First-principles data

Calculations on CaCdTe₂ (P4/mmm, tetragonal) with RPA@r2SCAN yield a ΔEf of -1.07 eV atom⁻¹.
Calculations on Zn₃MgNa₂K₂P₄ (Fmm2, orthorhombic) with HSE06 hybrid DFT yield a calculated band gap Eg of 1.63 eV.
With PET-OMat-S (machine-learned potential), we obtain for InMnAgTe₃ (P1, triclinic) (-3% biaxial strain in the (100) plane) an average volume per atom of 32.9 Å3/atom.
With r2SCAN meta-GGA, we obtain for Zn₆Ni₃RhCo₂ (Immm, orthorhombic) (remark: without LO-TO splitting) a maximum zone-center phonon frequency (no LO-TO splitting) of 282 cm^-1.
With r2SCAN+rVV10, we obtain for Ge₂S₃Te (Pmn2₁, orthorhombic) (on the lattice of Sn2S3Te) a calculated band gap Eg of 0.00 eV.
With r2SCAN meta-GGA, we obtain for ZnCoRhV (I4̄m2, tetragonal) (at 20 GPa) an average volume per atom of 11.5 Å3/atom.
Calculations on In₈AgCuAu₂ (I4/mmm, tetragonal) with r2SCAN meta-GGA yield an average DOS within approximately ±0.4 eV of the Fermi level of 0.318 states/eV per atom, a highest Gamma-point phonon wavenumber of the calculated cell of 162.8 cm^-1 and an enthalpy of mixing ΔH_mix from the P4/mmm end members AuCuIn₄ and AuAgIn₄ of 0.828 meV per atom.
With PBEsol+D3, we obtain for antiperovskite SnSr₃O (+1.6% uniaxial strain along [001]) a lowest ω_opt(Γ) (< 0 if imaginary) of 84.05 cm^-1.
With PET-OMAD-S (machine-learned potential), we obtain for B₂NP (P4̄m2, tetragonal) a VRH shear modulus G of 196.7 GPa, a Hill Young's modulus EH of 461.2 GPa, a c11 of 478.7 GPa, a c12 of 66.07 GPa, a c13 of 136.7 GPa and a c33 of 479.3 GPa.
Calculations on AlBN₂ (Pmn2₁, orthorhombic) with HSE06 hybrid DFT yield a calculated smallest direct gap of 5.988 eV.
Calculations on Ti₄W₃Ta₂ (P3̄m1, trigonal) with HISS (remark: doubtful) yield an average DOS within approximately ±0.2 eV of the Fermi level of 1.093 states/eV per atom.
With PET-OMat-S (machine-learned potential), we obtain for NaZnSb (P63mc) a VRH shear modulus G of 25.38 GPa, a Hill Young's modulus EH of 63.23 GPa, a c11 of 77.54 GPa, a c12 of 32.15 GPa, a c13 of 23.83 GPa and a c33 of 62.26 GPa.
Calculations on MgBaO₂ (P4/nmm, tetragonal) with DD-PBE0 yield a calculated smallest direct gap of 5.286 eV.
With HSE06 hybrid DFT, we obtain for Y4SbS3 (I4/mmm) an average volume per atom of 23.2 Å3/atom.
Calculations on MgLa2FeS6 (R-3) with HSE06 hybrid DFT (remark: doubtful) yield an average volume per atom of 20.2 Å3/atom.
With r2SCAN meta-GGA, we obtain for Ta₂YLuO₈ (P2, monoclinic) a directional harmonic mean hole mass ⟨1/mh*⟩⁻¹ of 2.008 mₑ.